DFT results

Task: estimate the ωB97X-D3(BJ) result for gaseous MnCp2⁻ (singlet, anion of: bis(cyclopentadienyl)manganese).
Answer: vibrational zero-point energy 4.561 eV

Task: estimate the LAK on r²SCAN geometries result for an O atom (bonded to 3 In and 1 Ga; to 4 In without the defect; 3.58 Å from the defect) at interstitial H (charge +1; as a hydroxyl; nearest metals Ga at 2.5 Å, Ga at 2.6 Å, In at 2.7 Å, In at 2.8 Å and In at 2.9 Å) in amorphous In-Ga oxide (In:Ga = 2:1) (remark: such values missed their lab check; a learned potential made the glass).
Answer: ¹⁷O quadrupolar coupling constant C_Q -2.02 MHz

Q: What does r²SCAN+rVV10 give for Si(100)-(2×1), with one OH and one H on each dimer, and every OH on the same side of the row (remark: a thin slab's edges, which may be those of its other face)?
A: The valence band edge position vs. vacuum is -4.86 eV and the vacuum-aligned conduction band minimum is -3.55 eV.

Q: What does r²SCAN+rVV10 give for Pca2₁ Hf0.5Zr0.5O2 with La on 6.25% and P on 6.25% of the cation sites (zero stress, one Hf14Zr14La2P2O64 special quasirandom structure (SQS)) (remark: the polar phase is strongly distorted; a more distorted form of the stress-free polar phase is lower)?
A: The average dynamical charge of La, Born (transverse) is 4.30 e, the average dynamical charge of Hf, Born (transverse) is 5.20 e, the average dynamical charge of Zr, Born (transverse) is 5.31 e, the average dynamical charge of P, Born (transverse) is 4.25 e and the average dynamical charge of O, Born (transverse) is -2.57 e.

Task: estimate the dielectric-dependent r²SCAN hybrid on r²SCAN geometries result for S_As at the Ga core of the perfect 60° dislocation in gallium arsenide (GaAs) (F-43m, No. 216) (Burgers vector 1/2⟨110⟩, line along ⟨110⟩, glide plane (111), core structure: glide set, with a 5/7 ring and a single period, one defect per 16.0 Å of line) (remark: the same calculation in r2SCAN missed its lab check in Si; includes the potential of a charged line, which depends on the cell).
Answer: E_b to the dislocation (q = +1, E_b > 0 attractive) 0.39 eV

Q: What does r²SCAN-D4//ωB97X-D3(BJ) give for the gas-phase ion-pair formation e⁻ + AsH2(NHMe) → AsH(NHMe)⁺ + H⁻ + e⁻ (remark: not checked against measurements)?
A: The E_th (thermochemical, 0 K) is 9.20 eV.

Q: What does r²SCAN give for an In atom (bonded to 6 O; 3.60 Å from the defect) at an O vacancy holding two H (charge 0; as two H on metals; the missing O was bonded to 3 In; nearest metals In at 1.9 Å, In at 2.1 Å, In at 2.1 Å, In at 3.7 Å and In at 3.7 Å) in a-InGaO (In:Ga = 3:1) (remark: not checked against measurements; a learned potential made the glass; with the core hole its sign may differ)?
A: The initial-state In 1s core-level binding energy shift relative to the In average in the defect-free film is 0.07 eV and the initial-state contribution to the In 1s binding energy shift, referenced to the same atom with no defect present is 0.07 eV.

Task: estimate the r²SCAN-D4//rev-vdW-DF2 result for solid Cu2(C11H23N2O)2 (C11H23N2O has SMILES CC(C)N=C([N-]C(C)C)OC(C)(C)C) (crystalline molecular solid, Pbca phase, Z = 4 per primitive cell) (remark: the same calculation in rev-vdW-DF2 missed its lab check on differences between like compounds; melting and decomposition are ignored; this method overstates metal-organics' vapor pressures, on average over tenfold).
Answer: base-10 logarithm of the vapor pressure in Pa at 25 °C -4.9, base-10 logarithm of the vapor pressure in Pa at 125 °C 1.4, base-10 logarithm of the vapor pressure in Pa at 175 °C 3.5, base-10 logarithm of the vapor pressure in Pa at 225 °C 5.2 and T_sub(P_vap = 1 Torr) 413 K

Q: What does HSE06-D3(BJ)//r²SCAN+rVV10 give for the reaction Ni* + 2 Cl* + NH3(g) → Ni vacancy + NiCl2(NH3)(g) at a top Ni atom (originally bonded to 5 Cl) on NiCl2(10-14) slab (surface unit cell of 1.44 nm²) (remark: not checked against measurements)?
A: The overall energy of reaction per atom etched is 2.02 eV.

Q: What does B2GP-PLYP-D3(BJ)//ωB97X-D3(BJ) give for the gas-phase dissociative electron attachment e⁻ + TaCl2(OEt) → TaCl(OEt)⁻ + Cl (remark: not checked against measurements; a ground state's spin is unsure)?
A: The E_th (thermochemical, 0 K) is 3.93 eV.

Q: What does HSE give for Pca2₁ HfO2 with Lu on 3.12% and Ta on 3.12% of the cation sites (zero stress, one Hf30LuTaO64 special quasirandom structure (SQS)) (remark: not checked against measurements)?
A: The arithmetic mean of the Voigt and Reuss bulk moduli is 217 GPa and the shear modulus G (VRH) is 117 GPa.

Task: estimate the HSE06 on r²SCAN geometries result for a Zn atom (bonded to 4 O; 2.95 Å from the defect) at an O vacancy holding two H (charge 0; as two H on metals; the missing O was bonded to 2 In and 2 Zn; nearest metals Zn at 1.8 Å, In at 2.2 Å, In at 2.4 Å, Zn at 3.0 Å and Ga at 3.4 Å) in amorphous In-Ga-Zn oxide (In:Ga:Zn = 1:1:2) (remark: such values missed their lab check; a learned potential made the glass).
Answer: electric quadrupole interaction constant C_Q(⁶⁷Zn) 38.8 MHz

Task: estimate the ωB97M-V//ωB97X-D3(BJ) result for the Cl-loss channel forming InCl(NC4H8)⁻ in DEA to gaseous InCl2(NC4H8) (ligand: pyrrolidino) (remark: not checked against measurements).
Answer: E_th (thermochemical, 0 K) 1.19 eV

Q: What does scalar-relativistic MP2 give for an isolated pair of neutral H and B atoms (lowest electronic state found, head-on collision, by centre-of-mass energy) (remark: not checked against measurements)?
A: The r_min(E = 1000 eV) is 0.0550 angstrom.

Task: estimate the PBE0-D3(BJ)//ωB97X-D3(BJ) result for the O-loss channel forming SnI2⁻ in DEA to gaseous SnOI2 (remark: not checked against measurements).
Answer: E_th (thermochemical, 0 K) 0.52 eV

Task: estimate the LDA on r²SCAN geometries result for slip by 1/3[2-1-10] on (0001) in GaP (P63mc) (in the shuffle set) (remark: not checked against measurements).
Answer: unstable SFE with out-of-plane relaxation only 1486 mJ/m²